Computed values

When Nb$_{6}$AlSn (Pm-3) is calculated with r2SCAN, the density is 8.09 g/cm3, the energy relative to competing phases is 23 meV atom⁻¹, the cohesive energy is 5.90 eV per atom and the electronic DOS g(E$_{F}$) is 1.29 per eV per atom.

We ran r2SCAN on CdGeN2 (Pna21) and found that its density is 6.74 g/cm3, its energy relative to competing phases is -7 meV atom⁻¹ and its cohesive energy is 3.74 eV per atom.